Simulation summary

LDA predicts that cubic potassium bismuthide in No. 225 has a lowest zone-center optical phonon frequency (negative if imaginary) of 61.13 1/cm. PBE predicts that RuNiAl$_{3}$ in No. 107 has a lowest zone-center optical phonon frequency (negative if imaginary) of 148.4 1/cm.